At the HSE06 level, W_In + H near the interface of amorphous HfO<sub>2</sub> on amorphous In<sub>3</sub>GaZn<sub>2</sub>O<sub>8</sub> (6.6 Å from interface 1 on the amorphous In<sub>3</sub>GaZn<sub>2</sub>O<sub>8</sub> side) (remark: one site in one model) shows a net spin polarization N↑ − N↓ in charge state +3 of 1 μB and a largest Hirshfeld atomic magnetic moment, on W, in charge state +3 of 0.77 μB.
At the HSE06 level, interstitial oxygen near the interface between Si<sub>4</sub>O<sub>5</sub>N<sub>2</sub> and Si(001) (1.0 Å into the Si from interface 2, bonded to 2 Si at charge 0) (remark: one site in one model) shows a net spin polarization N↑ − N↓ in charge state 0 of 0.00 μB, a minimum bond length at the O atom (O–Si bond), charge state 0 of 1.617 Å and an intrinsic atomic orbital charge, O atom, q = 0 of -0.91 e.
According to HSE06, HfO<sub>2</sub>/Ge(001) interface with a nearby oxygen vacancy (interface 2 (bottom Ge(001) face against a-HfO<sub>2</sub>), d = 5.8 Å into the HfO<sub>2</sub>, site bonded to 4 Hf atoms) (remark: one site in one model) has a net spin polarization N↑ − N↓ in charge state +2 of 0.00 μB and a shortest Hf-Hf distance across the vacancy in charge state +2 of 3.36 Å.
According to HSE06, an N vacancy near the interface of Si3N4 on the polar faces of GaN (5.3 Å into the amorphous Si3N4 from interface 2, the N face, (000-1), of GaN against Si3N4, at a site bonded to 3 Si) (remark: one site in one model) has a net spin polarization N↑ − N↓ in charge state +3 of 0.00 μB and a shortest Si-Si distance across the vacancy in charge state +3 of 3.51 Å.
At the HSE06 level, O on Se's site beside O on Se's site in the same plane in free-standing monolayer 2H-WSe2 (remark: such sites, shapes and spins missed their lab check) shows a total magnetic moment (spin only) in charge state 0 of 0.0 μB.
According to HSE06, P on Si's site with added H near the interface of HfO2/SiO2 on Si0.75Ge0.25(001) strained to Si (interface 1 (upper (001) face of Si<sub>0.75</sub>Ge<sub>0.25</sub> under SiO<sub>2</sub>), 3.1 Å into Si<sub>0.75</sub>Ge<sub>0.25</sub>) (remark: one site in one model; the passivant doesn't stay bonded at the defect) has a net spin polarization N↑ − N↓ in charge state 0 of 0.00 μB.
At the HSE06 level, Cl on O's site in free-standing monolayer SnO (remark: the same atoms are lower as another defect; such sites, shapes and spins missed their lab check) shows a total magnetic moment (spin only) in charge state +1 of 0.0 μB, a minimum Cl–Sn distance for defect charge +1 of 2.57 Å, a height of the Cl atom above the outermost atomic plane (q = +1) of 0.55 Å, a Q<sub>B</sub>(Cl) at q = +1 of -0.70 e, a total magnetic moment (spin only) in charge state 0 of 1 μB and a minimum Cl–Sn distance for defect charge 0 of 2.59 Å.
According to HSE06, interstitial-type H defect near the boundary of non-crystalline HfO<sub>2</sub> on non-crystalline SiO<sub>2</sub> (5.5 Å from interface 2 in a-HfO<sub>2</sub>, bonded to 1 O for q = +2 and to 3 Hf for q = -1) (remark: one site in one model; a charge may be bound only by the small cell) has a net spin polarization N↑ − N↓ in charge state +2 of 1 μB, a minimum bond length at the H atom (H–O bond), charge state +2 of 0.999 Å, an intrinsic atomic orbital charge, H atom, q = +2 of 0.36 e and a largest Hirshfeld atomic magnetic moment, on O, in charge state +2 of 0.60 μB.
According to r²SCAN, a single Na impurity in hydrogenated a-SiC with 42% H (total charge +1, sample mean over the set of cells) (remark: the glass is a bond-switching model) has a total magnetic moment at the transition state of migration of 0 μB, a first-neighbor distance of Na at the saddle point for migration of 1.98 Å and a strain energy of the glass at the transition state of migration of 0.37 eV.
At the r²SCAN level, an extra In atom in hydrogenated amorphous silicon, with 10% H (charge +1, mean over cells' lowest sites) (remark: a learned potential made the glass) shows a total magnetisation of 0 μB.
At the HSE06 level, interstitial-type O defect near the boundary of non-crystalline SiO<sub>2</sub> on non-crystalline InGaZnO<sub>4</sub> (within amorphous InGaZnO<sub>4</sub> at 6.2 Å from interface 2, bonding changes from 1 In + 1 O + 1 Zn at charge +2 to 2 Ga + 1 In + 1 Zn at charge -2) (remark: one site in one model; its depth differs with its charge) shows a net spin polarization N↑ − N↓ in charge state -2 of 0.00 μB, a minimum bond length at the O atom (O–Ga bond), charge state -2 of 1.91 Å and an intrinsic atomic orbital charge, O atom, q = -2 of -0.88 e.
According to HSE06, an O vacancy near the interface of SiO2 on the polar faces of 4H-SiC (model 3) (1.7 Å deep in a-SiO<sub>2</sub> on C-face 4H-SiC (000-1), interface 2, 2 Si neighbours) (remark: one site in one model) has a net spin polarization N↑ − N↓ in charge state 0 of 0.00 μB and a shortest Si-Si distance across the vacancy in charge state 0 of 2.50 Å.
According to HSE06, a regular Si atom (as a self-trapping site) near the interface of HfO2/SiO2 on Si(001) (0.9 Å into the amorphous SiO2 from interface 3, the second interface of SiO2 with HfO2, at a site bonded to 4 O) (remark: one site in one model) has a net spin polarization N↑ − N↓ in charge state 0 of 0.00 μB.
At the HSE06 level, SiO<sub>2</sub>/Si(110) interface with a nearby oxygen vacancy (a-SiO<sub>2</sub> side, 3.5 Å from interface 1, site with 2 Si nearest neighbors) (remark: one site in one model) shows a net spin polarization N↑ − N↓ in charge state +1 of 1 μB, a shortest Si-Si distance across the vacancy in charge state +1 of 3.95 Å and a largest Hirshfeld atomic magnetic moment, on Si, in charge state +1 of 0.68 μB.
At the HSE06 level, interstitial H near SiO<sub>2</sub> on Si-strained Si<sub>0.75</sub>Ge<sub>0.25</sub>(001) (5.4 Å from interface 1 in a-SiO<sub>2</sub>, bonded to 1 O for q = +1 and to 1 Si for q = -1) (remark: one site in one model; its depth differs with its charge) shows a net spin polarization N↑ − N↓ in charge state -1 of 0.00 μB, a minimum bond length at the H atom (H–Si bond), charge state -1 of 1.515 Å and an intrinsic atomic orbital charge, H atom, q = -1 of -0.27 e.
According to HSE06, three-coordinated Si bonded to one Ge, one O and one Si near the interface of HfO<sub>2</sub>/SiO<sub>2</sub> on Si<sub>0.5</sub>Ge<sub>0.5</sub>(001) biaxially strained to Si (interface 1 (upper (001) face of Si<sub>0.5</sub>Ge<sub>0.5</sub> under SiO<sub>2</sub>), 0.6 Å into Si<sub>0.5</sub>Ge<sub>0.5</sub>) (remark: one site in one model) has a net spin polarization N↑ − N↓ in charge state +1 of 0.00 μB, a minimum bond length at the Si atom (Si–O bond), charge state +1 of 1.609 Å and an intrinsic atomic orbital charge, Si atom, q = +1 of 0.85 e.